DFT results

- CNSi$_{2}$ (space group Pnnm): r2SCAN density 3.08 g/cm³, energy above competing phases 167 meV/atom, cohesive energy 5.98 eV/atom
- Cs$_{3}$NbO$_{6}$ (space group P2): r2SCAN density 4.38 g/cm³, cohesive energy 4.41 eV/atom
- As$_{2}$Te$_{2}$Ti$_{3}$ (space group R$\bar{3}$m): r²SCAN+rVV10 density 6.07 g/cm³, cohesive energy 4.64 eV/atom, states at Fermi level 0.527 per eV per atom
- Cl$_{4}$F$_{2}$HfLi$_{2}$ (space group I4/mmm): r²SCAN+rVV10 density 3.16 g/cm³, energy above competing phases 115 meV/atom, cohesive energy 4.47 eV/atom
- InSe$_{6}$Si$_{2}$Tl (space group I4/mcm): r²SCAN+rVV10 density 4.79 g/cm³, energy above competing phases 47 meV/atom, cohesive energy 3.62 eV/atom
- Cu$_{3}$S$_{4}$Te (space group P$\bar{4}$3m): PBE density 4.55 g/cm³, energy above competing phases 52 meV/atom, cohesive energy 3.25 eV/atom, states at Fermi level 0.54 per eV per atom
- AuBaBi (space group P6$_{3}$/mmc): HSE06 density 9.10 g/cm³, energy above competing phases -136 meV/atom
- AsSTe (space group Pba2): r²SCAN+D4 density 4.12 g/cm³, energy above competing phases 84 meV/atom
- LiCoSbO4 (space group Imma): r²SCAN+U density 5.38 g/cm³, energy above competing phases 44 meV/atom
- Fr2MgSnTe4 (space group C2/c): r²SCAN+rVV10 density 5.23 g/cm³, energy above competing phases 8 meV/atom
- LaP$_{3}$Zn$_{3}$ (space group P6$_{3}$/mmc): r2SCAN density 4.96 g/cm³, energy above competing phases 7 meV/atom, cohesive energy 3.40 eV/atom
- lithium tetrafluoroaurate (space group P4$_{2}$/m): r2SCAN density 5.34 g/cm³, energy above competing phases 46 meV/atom, cohesive energy 3.29 eV/atom